Simulation summary

Task: estimate the r²SCAN result for the Mo/Ti₂ON/Mo trilayer of bcc Mo(110) and approximately 10 Å of Ti₂ON quenched from the melt (the lowest in energy of 3 small samples, listed from the bottom up, close-packed rows parallel) (remark: a learned potential made the glass).
Answer: Bader charge transfer per unit area, bottom Mo (positive when this Mo donates electrons) 0.3 e/nm², net Bader charge of the Ti₂ON normalised by interface area 1.0 e/nm² and net Bader charge of the upper Mo normalised to interface area -1.3 e/nm²

Task: estimate the r2SCAN+rVV10 on r2SCAN geometries result for an isolated Ru atom dissolved in a-SiOC (9% C, no H) (charge +1, Fermi level at mid-gap, mean over cells' lowest sites) (remark: not checked against measurements; the glass is a bond-switching model).
Answer: solution energy referenced to bulk Ru 4.27 eV and insertion energy relative to an isolated Ru atom -2.40 eV

Task: estimate the RPBE//rev-vdW-DF2 result for the reaction IrF2* + H* → IrF* + HF* on Ir(211) precovered with 3.7 N per nm² (1.09 nm² cell).
Answer: reverse activation barrier from the separately adsorbed products 0.74 eV and transition-state energy relative to that on the clean surface, both referenced to the gas phase 0.26 eV

Task: estimate the r2SCAN-D4//ωB97X-D3(BJ) result for the gas-phase dissociative ionization e⁻ + CoCl2(PMe3) → CoCl(PMe3) + Cl⁺ + 2 e⁻ (remark: not checked against measurements).
Answer: thermochemical threshold E_th(0 K) 16.62 eV

Q: What does HISS give for an Ag_Ti center in rutile (TiO₂) (net spin 0 μB at charge +1 and 1 μB at charge 0) (remark: the same atoms are lower as another defect; depends on the cell's size; such values missed their lab check)?
A: The emission FWHM at 0 K for electron capture in charge state +1 is 0.64 eV.

Q: What does ωB97X-D3(BJ) give for gas-phase ligand exchange between CoCl₂ and BH₃ to form CoHCl and BH₂Cl?
A: The length of the new cobalt–hydrogen bond in the first reaction product is 1.57 Å, the Mayer bond index for the Co-H bond formed in the first product is 0.96 and the charge on Co in the first product from Hirshfeld population analysis is 0.47 e.

Task: estimate the r2SCAN-D4//ωB97X-D3(BJ) result for gaseous GaClBr2 (name: dibromochlorogallium) (remark: not checked against measurements).
Answer: IP_ad 10.33 eV, vertical electron affinity EA_v 0.74 eV, electron affinity (adiabatic) 2.09 eV and vertical detachment energy of the anion 3.23 eV

Task: estimate the RPBE//rev-vdW-DF2 result for the reaction Al(CH3)* → Al* + CH3* on Al/Sc-terminated Al3Sc(111) precovered with 13.8 Al per nm² (1.16 nm² cell).
Answer: activation energy (E_a) relative to the adsorbed reactant state 1.09 eV, reverse activation barrier from the separately adsorbed products 0.50 eV and transition-state energy relative to that on the clean surface, both referenced to the gas phase 0.00 eV

Task: estimate the LDA result for wurtzite-type AlN with zinc substituted on 12.5% and molybdenum on 4.17% of the cation sites (stress-free, one quasi-random Al40Zn6Mo2N48 cell, single domain) (remark: not checked against measurements; the gap is narrow, which makes responses unsure).
Answer: 33 component of the piezoelectric stress tensor e 1.78 C m⁻², 31 component of the piezoelectric stress tensor e -0.65 C m⁻², 15 component of the piezoelectric stress tensor e -0.32 C m⁻² and effective piezoelectric stress coefficient e31,f of a clamped film -1.31 C m⁻²

Q: What does PBEsol on HSE06 geometries give for a Fe_Si center in Si (charge +1, spin 3/2, about Cs symmetry) (remark: not fully relaxed; another electronic state than HSE06's; may be spin-contaminated; not a gapped ground state in this method; sensitive to the k-mesh)?
A: The total spin-up minus spin-down population of the Fe atoms is 2.75 electrons and the total spin-up minus spin-down population of the Si atoms is 0.25 electrons.

Task: estimate the transition-state theory on rev-vdW-DF2//r2SCAN+rVV10 result for the reaction O-H* + SiH3(nBu) → O-SiH2(nBu)* + H2 (SiH3(nBu) = butylsilane) on OH-terminated amorphous SiO₂ (4.1 OH nm⁻²) (1.45 nm² cell, gas at 10 Pa) (remark: this method missed its lab check on sticking probabilities; one patch of a glass that a learned potential made; the slab has a lower form).
Answer: Arrhenius activation energy for reaction from the adsorbed state (250 °C) 1.33 eV, lg(k/s⁻¹) for the reaction starting from the adsorbed state, 250 °C -1.6, log10 of the rate constant of the reverse reaction in s⁻¹ at 250 °C -11.7 and log10 of the reactive uptake coefficient at 250 °C -13.5

Q: What does ωB97M-V//ωB97X-D3(BJ) give for the gas-phase dissociative ionization e⁻ + Cu(acac)(SMe2) → Cu(acac) + Me2S⁺ + 2 e⁻ (acac: acetylacetonato) (remark: not checked against measurements)?
A: The thermochemical threshold E_th(0 K) is 9.82 eV.